Experimentally, YNbO4 (M fergusonite (monoclinic), C2/c) has a highest zone-centre phonon of 815 cm⁻¹ (powder, Raman-active modes only, Raman spectroscopy). SevenNet-0 (machine-learned potential) predicts that YNbO₄ (space group P2₁) (remark: without LO-TO splitting) has a highest optical phonon frequency at Γ of 733 cm-1.